Compound; Space group; Method; Result
C6H14N2; P2_1/c; r2SCAN+rVV10; "average partial charge on carbon by Bader partitioning 0.34 e; average partial charge on hydrogen by Bader partitioning 0.01 e; average partial charge on nitrogen by Bader partitioning -1.09 e"
Rh2ZrLa; P4/mmm; DFT (r2SCAN); "average partial charge on lanthanum by Bader partitioning 1.22 e; average partial charge on zirconium by Bader partitioning 1.64 e; average partial charge on rhodium by Bader partitioning -1.43 e"
Co2S3; Pbcn; DFT (r2SCAN); "average partial charge on cobalt by Bader partitioning 0.78 e; average partial charge on sulfur by Bader partitioning -0.52 e"
Ru3LaBa4O12; C2/m; DFT (r2SCAN); "average partial charge on barium by Bader partitioning 1.62 e; average partial charge on lanthanum by Bader partitioning 2.10 e; average partial charge on ruthenium by Bader partitioning 1.84 e; average partial charge on oxygen by Bader partitioning -1.18 e"
Mn7C3; Pnma; DFT (r2SCAN); "average partial charge on manganese by Bader partitioning 0.67 e; average partial charge on carbon by Bader partitioning -1.56 e"
RbAtF; I4/mmm; r2SCAN+rVV10; "average partial charge on rubidium by Bader partitioning 0.87 e; average partial charge on astatine by Bader partitioning -0.02 e; average partial charge on fluorine by Bader partitioning -0.84 e"
Ag4La3Si4; Immm; DFT (r2SCAN); "average partial charge on lanthanum by Bader partitioning 1.52 e; average partial charge on silver by Bader partitioning -0.38 e; average partial charge on silicon by Bader partitioning -0.76 e"
Ru2CaSi2; Fddd; DFT (r2SCAN); "average partial charge on calcium by Bader partitioning 1.48 e; average partial charge on ruthenium by Bader partitioning -1.39 e; average partial charge on silicon by Bader partitioning 0.65 e"
In5Br4Cl; R-3m; r2SCAN+rVV10; "average partial charge on indium by Bader partitioning 0.73 e; average partial charge on bromine by Bader partitioning -0.72 e; average partial charge on chlorine by Bader partitioning -0.78 e"
Co3Fe5; P4/mmm; DFT (r2SCAN); "average partial charge on iron by Bader partitioning 0.15 e; average partial charge on cobalt by Bader partitioning -0.26 e"
Ca2RhSn2; C2/m; DFT (r2SCAN); "average partial charge on calcium by Bader partitioning 1.38 e; average partial charge on rhodium by Bader partitioning -1.26 e; average partial charge on tin by Bader partitioning -0.75 e"
Al9Mg5; R-3m; DFT (r2SCAN); "average partial charge on magnesium by Bader partitioning 1.50 e; average partial charge on aluminum by Bader partitioning -0.83 e"
AgNa3Ge; Cmcm; DFT (r2SCAN); "average partial charge on sodium by Bader partitioning 0.76 e; average partial charge on silver by Bader partitioning -0.81 e; average partial charge on germanium by Bader partitioning -1.48 e"
shortite Na2Ca2C3O9; -; DFT (r2SCAN); "average partial charge on sodium by Bader partitioning 0.90 e; average partial charge on calcium by Bader partitioning 1.65 e; average partial charge on carbon by Bader partitioning 2.36 e; average partial charge on oxygen by Bader partitioning -1.35 e"
Cs2BaNpO5; Immm; r2SCAN+U; "average partial charge on cesium by Bader partitioning 0.83 e; average partial charge on barium by Bader partitioning 1.63 e; average partial charge on neptunium by Bader partitioning 2.75 e; average partial charge on oxygen by Bader partitioning -1.21 e"
PtAgAu2; P4/mmm; DFT (r2SCAN); "average partial charge on platinum by Bader partitioning -0.09 e; average partial charge on silver by Bader partitioning 0.22 e; average partial charge on gold by Bader partitioning -0.07 e"